When Ta2AcRb2O7 (space group I4/mmm) is calculated with DFT-r2SCAN, the interband part of Im ε(ω) at a photon energy of 3 eV is 0.01 and the interband part of Im ε(ω) at a photon energy of 5 eV is 0.34. When CuRuNi2 (space group P4/mmm) is calculated with DFT-r2SCAN, the interband part of Im ε(ω) at a photon energy of 3 eV is 16 and the interband part of Im ε(ω) at a photon energy of 5 eV is 5.2. We ran DFT-r2SCAN on Ba2Ni4InSn (space group P-3m1) and found that its interband part of Im ε(ω) at a photon energy of 0.5 eV is 23, its interband part of Im ε(ω) at a photon energy of 0.75 eV is 16, its interband part of Im ε(ω) at a photon energy of 1 eV is 10, its interband part of Im ε(ω) at a photon energy of 1.25 eV is 12, its interband part of Im ε(ω) at a photon energy of 1.5 eV is 14 and its interband part of Im ε(ω) at a photon energy of 2 eV is 13. We ran DFT-r2SCAN on AlGaTi (space group I41/amd) and found that its interband part of Im ε(ω) at a photon energy of 3 eV is 15 and its interband part of Im ε(ω) at a photon energy of 5 eV is 17. When CaPt2Al3 (space group C2/m) is calculated with DFT-r2SCAN, the interband part of Im ε(ω) at a photon energy of 3 eV is 5.6 and the interband part of Im ε(ω) at a photon energy of 5 eV is 5.7. When Bi4ZnLa2 (space group P-4m2) is calculated with r2SCAN+rVV10, the interband part of Im ε(ω) at a photon energy of 0.5 eV is 39, the interband part of Im ε(ω) at a photon energy of 0.75 eV is 18, the interband part of Im ε(ω) at a photon energy of 1 eV is 10, the interband part of Im ε(ω) at a photon energy of 1.25 eV is 9.1, the interband part of Im ε(ω) at a photon energy of 1.5 eV is 10 and the interband part of Im ε(ω) at a photon energy of 2 eV is 16. When Y2SeS (space group R3m) is calculated with DFT-r2SCAN, the interband part of Im ε(ω) at a photon energy of 3 eV is 2.7 and the interband part of Im ε(ω) at a photon energy of 5 eV is 5.8. We ran DFT-r2SCAN on GaYGe (space group Cc) and found that its interband part of Im ε(ω) at a photon energy of 3 eV is 16 and its interband part of Im ε(ω) at a photon energy of 5 eV is 10. When CuZrMgSc (space group P4mm) is calculated with DFT-r2SCAN, the interband part of Im ε(ω) at a photon energy of 0.5 eV is 71, the interband part of Im ε(ω) at a photon energy of 0.75 eV is 38, the interband part of Im ε(ω) at a photon energy of 1 eV is 41, the interband part of Im ε(ω) at a photon energy of 1.25 eV is 30, the interband part of Im ε(ω) at a photon energy of 1.5 eV is 29 and the interband part of Im ε(ω) at a photon energy of 2 eV is 18. We ran DFT-r2SCAN on Nb6Ta5Sb (space group Immm) and found that its interband part of Im ε(ω) at a photon energy of 0.5 eV is 123, its interband part of Im ε(ω) at a photon energy of 0.75 eV is 67, its interband part of Im ε(ω) at a photon energy of 1 eV is 52, its interband part of Im ε(ω) at a photon energy of 1.25 eV is 37, its interband part of Im ε(ω) at a photon energy of 1.5 eV is 29 and its interband part of Im ε(ω) at a photon energy of 2 eV is 17. We ran DFT-r2SCAN on CaCu5-type Pt5Nd and found that its interband part of Im ε(ω) at a photon energy of 0.5 eV is 55, its interband part of Im ε(ω) at a photon energy of 0.75 eV is 41, its interband part of Im ε(ω) at a photon energy of 1 eV is 54, its interband part of Im ε(ω) at a photon energy of 1.25 eV is 38, its interband part of Im ε(ω) at a photon energy of 1.5 eV is 30 and its interband part of Im ε(ω) at a photon energy of 2 eV is 24. We ran DFT-r2SCAN on PdRuTi2 (space group P4/mmm) and found that its interband part of Im ε(ω) at a photon energy of 0.5 eV is 51, its interband part of Im ε(ω) at a photon energy of 0.75 eV is 37, its interband part of Im ε(ω) at a photon energy of 1 eV is 24, its interband part of Im ε(ω) at a photon energy of 1.25 eV is 18, its interband part of Im ε(ω) at a photon energy of 1.5 eV is 14 and its interband part of Im ε(ω) at a photon energy of 2 eV is 18. We ran DFT-r2SCAN on ZrHf3Ge2 (space group Fmm2) and found that its interband part of Im ε(ω) at a photon energy of 0.5 eV is 38, its interband part of Im ε(ω) at a photon energy of 0.75 eV is 26, its interband part of Im ε(ω) at a photon energy of 1 eV is 22, its interband part of Im ε(ω) at a photon energy of 1.25 eV is 21, its interband part of Im ε(ω) at a photon energy of 1.5 eV is 20 and its interband part of Im ε(ω) at a photon energy of 2 eV is 15. When Ga4In4Mg (space group I4/mmm) is calculated with DFT-r2SCAN, the interband part of Im ε(ω) at a photon energy of 0.5 eV is 228, the interband part of Im ε(ω) at a photon energy of 0.75 eV is 132, the interband part of Im ε(ω) at a photon energy of 1 eV is 80, the interband part of Im ε(ω) at a photon energy of 1.25 eV is 56, the interband part of Im ε(ω) at a photon energy of 1.5 eV is 43 and the interband part of Im ε(ω) at a photon energy of 2 eV is 18. When Sc4RuCu2Al (space group R-3m) is calculated with DFT-r2SCAN, the interband part of Im ε(ω) at a photon energy of 0.5 eV is 96, the interband part of Im ε(ω) at a photon energy of 0.75 eV is 53, the interband part of Im ε(ω) at a photon energy of 1 eV is 24, the interband part of Im ε(ω) at a photon energy of 1.25 eV is 14, the interband part of Im ε(ω) at a photon energy of 1.5 eV is 11 and the interband part of Im ε(ω) at a photon energy of 2 eV is 16. We ran r2SCAN+U on Bi2Fe2O7 (space group Fd-3m) and found that its interband part of Im ε(ω) at a photon energy of 3 eV is 7.2 and its interband part of Im ε(ω) at a photon energy of 5 eV is 5.4. We ran DFT-r2SCAN on Ca3Pt2Zn2P4 (space group P-3m1) and found that its interband part of Im ε(ω) at a photon energy of 3 eV is 9.1 and its interband part of Im ε(ω) at a photon energy of 5 eV is 8.5. We ran DFT-r2SCAN on TiRhAs (space group Pnma) and found that its interband part of Im ε(ω) at a photon energy of 0.5 eV is 41, its interband part of Im ε(ω) at a photon energy of 0.75 eV is 33, its interband part of Im ε(ω) at a photon energy of 1 eV is 39, its interband part of Im ε(ω) at a photon energy of 1.25 eV is 43, its interband part of Im ε(ω) at a photon energy of 1.5 eV is 31 and its interband part of Im ε(ω) at a photon energy of 2 eV is 26. We ran DFT-r2SCAN on Y3Pd20P6 (space group Fm-3m) and found that its interband part of Im ε(ω) at a photon energy of 3 eV is 11 and its interband part of Im ε(ω) at a photon energy of 5 eV is 6.7. We ran DFT-r2SCAN on Ru3La2Si5 (space group Ibam) and found that its interband part of Im ε(ω) at a photon energy of 0.5 eV is 42, its interband part of Im ε(ω) at a photon energy of 0.75 eV is 33, its interband part of Im ε(ω) at a photon energy of 1 eV is 27, its interband part of Im ε(ω) at a photon energy of 1.25 eV is 23, its interband part of Im ε(ω) at a photon energy of 1.5 eV is 22 and its interband part of Im ε(ω) at a photon energy of 2 eV is 17. We ran r2SCAN+rVV10 on La2CaO2 (space group I4/mmm) and found that its interband part of Im ε(ω) at a photon energy of 3 eV is 1.6 and its interband part of Im ε(ω) at a photon energy of 5 eV is 2.7. When Nb2Pt9Ga (space group P4/mmm) is calculated with DFT-r2SCAN, the interband part of Im ε(ω) at a photon energy of 3 eV is 28 and the interband part of Im ε(ω) at a photon energy of 5 eV is 8.0. When SnBa3Sb2O9 (space group P-3m1) is calculated with DFT-r2SCAN, the interband part of Im ε(ω) at a photon energy of 3 eV is 0.28 and the interband part of Im ε(ω) at a photon energy of 5 eV is 0.91. When GaPd2SrGe (space group P4/nmm) is calculated with DFT-r2SCAN, the interband part of Im ε(ω) at a photon energy of 0.5 eV is 84, the interband part of Im ε(ω) at a photon energy of 0.75 eV is 50, the interband part of Im ε(ω) at a photon energy of 1 eV is 27, the interband part of Im ε(ω) at a photon energy of 1.25 eV is 20, the interband part of Im ε(ω) at a photon energy of 1.5 eV is 16 and the interband part of Im ε(ω) at a photon energy of 2 eV is 9.3.